Calculated properties

red lead (Pb3O4) [Pbam], +1.5% biaxial strain in (100), no Poisson relaxation
functional: HSE06
computed band gap: 1.86 eV
measured: unstrained Pb3O4 (red lead, P42/mbc): band gap = 2.25 eV

CaSnWO6 [P312]
functional: MACE-MPA-0 (machine-learned potential)
bulk modulus: 100 GPa

YZnNS [R-3m]
functional: rVV10
mean electron mass: 0.17 m_e

Cu3AuI4 [P-43m]
functional: rSCAN
computed band gap: 1.06 eV

Sn2Ge5C [Cmm2], +0.8% biaxial strain in the (100) plane
functional: rSCAN
density of states within about 0.2 eV of the Fermi level: 0.108 states/eV per atom

Zn5Se2Te3 [R3m]
functional: PBEsol
mean electron mass: 0.08 m_e

Sr2ScWS3O3 [Cm]
functional: PET-OMAD-S (machine-learned potential)
lowest optical phonon at the zone centre (negative if imaginary): 29.59 cm⁻¹

PdGaO2 [P63/mmc]
functional: SevenNet-l3i5 (machine-learned potential)
elastic constant C44: 33.10 GPa
Poisson's ratio (Hill average): 0.344
longitudinal speed of sound in a polycrystal: 5.657 km/s
transverse speed of sound in a polycrystal: 2.760 km/s
elastic Debye temperature: 403.1 K

CuGaSiO4 [Imma], constrained to the CuInSiO4 lattice
functional: r2SCAN
mean distance to the nearest neighbour: 1.747 Å
mean distance from the Ga site to its 6 nearest neighbours: 2.173 Å

tetragonal molybdenum monoboride, +1.6% biaxial strain in (100), no Poisson relaxation
functional: HSE06
computed band gap: 0.00 eV
measured: unstrained MoB (α, I41/amd): band gap = 0 eV (metallic, no gap)

Rb2SCl6 [Fm-3m], +1% uniaxial strain parallel to [111]
functional: PBEsol+D3(BJ)
energy relative to the unstrained cell: 0.261 meV/atom
uniaxial stress, positive in tension: 0.334 GPa

TaV3In2C2 [P3m1]
functional: PBEsol
remark: without LO-TO splitting
top optical phonon: 693 cm-1

titanium monosulfide (TiS) [P-6m2], under +2.25% shear between [1-100] and [0001]
functional: GFN1-xTB (tight binding)
lowest optical phonon at the zone centre (negative if imaginary): 236.8 cm⁻¹

VPdSi2 [P4/mmm]
functional: HSE06
density of states within about 0.2 eV of the Fermi level: 0.491 states/eV per atom
mean Fermi velocity: 5.084 10⁵ m/s

Nb5Ga [P2/m], +1.5% uniaxial strain parallel to [100]
functional: optB88-vdW
volume: 17.7 Å³/atom

TaVMn [Imma]
functional: PET-OMat-S (machine-learned potential)
shear modulus (Hill average): 73.79 GPa
Young's modulus (Hill average): 198.2 GPa
Poisson's ratio (Hill average): 0.343
longitudinal speed of sound in a polycrystal: 5.249 km/s
transverse speed of sound in a polycrystal: 2.565 km/s
elastic Debye temperature: 354.6 K

AuPS2 [Pm]
functional: optB86b-vdW
remark: without LO-TO splitting
top optical phonon: 563 cm-1

Na2CaMgAs2 [P-4m2]
functional: PBEsol
remark: without LO-TO splitting
top optical phonon: 272 cm-1

Ga3NP2 [C222], constrained to the Al3NP2 lattice
functional: optB86b-vdW
computed band gap: 0.22 eV

NiCN2 [R-3m], -1.5% biaxial strain in the (0001) plane
functional: HSE06
net moment: 0.00 μB/atom

ZnCdAt4 [I-4], 1 + 1 superlattice
functional: PBEsol
energy of formation: -0.57 eV/atom

Sn3Ge [Fm-3m]
functional: HSE03
computed band gap: 0.00 eV

HfZr2 [P6/mmm]
functional: r2SCAN+D3(BJ)-ATM
volume: 22.4 Å³/atom

Ti4Si3Ge [C2/m]
functional: OFR2
density of states within about 0.2 eV of the Fermi level: 0.548 states/eV per atom